Simulation summary

MS2 run on WTe2, sheet finished: density of states within about 0.4 eV of the Fermi energy = 0.202 states/eV per atom